| Formula | Symmetry | System | experimental value | Functional | Remark | Result |
|---|---|---|---|---|---|---|
| cubic RbF(001) | Fm-3m, #225 | 5.5 Å film | - | HSE06@PBE | - | conduction band minimum below the vacuum level 0.68 eV |
| rhombohedral CdCl2 | R-3m, #166 | nanosheet, 1 layer | - | r2SCAN+rVV10 | - | ionization potential (IP) 8.35 eV |
| monoclinic TiPtSe2Te2 | Cm, #8 | nanosheet, 1 layer | - | r2SCAN+D3(BJ) | doubtful | conduction band minimum below the vacuum level 4.60 eV |
| Ta | Im-3m | (001) surface, 16.4 Å film | Ta (Im-3m): mean surface energy 2.5 J/m² (solid at melting point) | EAM (force field) | - | surface energy γ 2.03 J/m^2 |
| β-Nb2N | - | neutral missing nitrogen atom (site 1 of 2), 27-atom cell, Nb-rich | - | PBEsol | - | formation energy 0.52 eV |
| hexagonal Al2CO(11-20) | P-6m2, #187 | 3.4 Å film | - | CHGNet 0.3.0 (machine-learned potential) | - | surface energy γ 0.96 J/m^2 |
| anatase TiO2(110) | - | 5.3 Å film | TiO2 (anatase, I41/amd): mean surface energy 0.7 J/m² | LDA+U | doubtful: it includes the strain energy of another functional's geometry | surface energy γ 1.56 J/m^2 |
| rh-In2O3(0001) | - | 12.1 Å film | In2O3 (Ia-3): ionisation energy 8.15 eV | LDA | - | ionization potential (IP) 6.83 eV |
| monoclinic Sn2Ge2SSe3 | Pm, #6 | - | - | GLLB-SC | - | electron band mass 0.24 mₑ |
| W2HfMoS4Se4 | Pm | - | - | GFN1-xTB (tight binding) | doubtful: it relaxed to a cell whose proportions differ from the given one's by over 8% | DOS near EF (about ±0.4 eV) 0.285 states/eV per atom; G_Hill 26.48 GPa; E_Hill 67.87 GPa; largest normal-mode wavenumber at the simulation cell's Brillouin-zone center 371.9 1/cm; Voigt-Reuss-Hill Poisson ratio ν_VRH 0.281 |
| PtNiAl3 | P3m1 | (11-20) surface, 6.2 Å film | - | WC | - | calculated Eg 0.00 eV |
| trigonal CdMn3Te4 | P-3m1, #164 | - | - | r2SCAN | not the ground state; doubtful: it includes the strain energy of another functional's geometry | formation energy per atom -0.42 eV atom⁻¹ |
| tetragonal Bi2O2S(101) | I4/mmm, #139 | 7.4 Å film | - | HSE06@PBE | - | calculated Eg 2.85 eV |
| orthorhombic In3SbAs2 | Cmc21, #36 | - | - | MACE-MPA-0 (machine-learned potential) | - | G_Hill 19.24 GPa; E_Hill 50.66 GPa; largest normal-mode wavenumber at the simulation cell's Brillouin-zone center 207.8 1/cm; energy of mixing ΔE_mix (reference states: InSb and InAs, both in space group P63mc) 8.117 meV per atom |
| monoclinic In3Al2AsP4 | Cm, #8 | - | - | PBE | - | electron band mass 0.09 mₑ |
| ScVGe2Si2 | Amm2 | (010) surface, 7.3 Å film | - | PBE | - | DOS near EF (about ±0.2 eV) 0.771 states/eV per atom |